Calculated properties

harmonic transition-state theory on optB88-vdW//rev-vdW-DF2 gives the bond scission of adsorbed BH3 that gives BH2* and H* on ruthenium (10-15) (remark: the same calculation in rev-vdW-DF2 missed its lab check on barriers) a log10(kf/s⁻¹) at 200 °C of 12.8, a log10(kf/s⁻¹) at 300 °C of 12.9, a log10(kf/s⁻¹) at 400 °C of 12.9, a common logarithm of the rate constant of the back reaction in s⁻¹ per site, at 300 °C and unit coverages of 8.5 and a log10 γ at 300 °C, γ = reaction probability per gas-surface collision of 0.0.
harmonic transition-state theory on r²SCAN+rVV10//rev-vdW-DF2 gives the reaction CCHCHCHCC* → CCCHCHCC* + H* on Mo(111) (remark: the same calculation in rev-vdW-DF2 missed its lab check on barriers) a log10(kf/s⁻¹) at 200 °C of 8.7, a log10(kf/s⁻¹) at 300 °C of 9.5, a log10(kf/s⁻¹) at 400 °C of 10.1 and a common logarithm of the rate constant of the back reaction in s⁻¹ per site, at 300 °C and unit coverages of 2.3.
harmonic transition-state theory on r²SCAN+rVV10//rev-vdW-DF2 gives scission of surface-bound CH2C(O)CHCCHC into surface-bound CCHCCHCO and CH2 on Rh(111) (remark: the same calculation in rev-vdW-DF2 missed its lab check on barriers; the slab's lower magnetic state isn't used) a log10(kf/s⁻¹) at 200 °C of 1.1, a log10(kf/s⁻¹) at 300 °C of 3.3, a log10(kf/s⁻¹) at 400 °C of 4.9 and a common logarithm of the rate constant of the back reaction in s⁻¹ per site, at 300 °C and unit coverages of 3.0.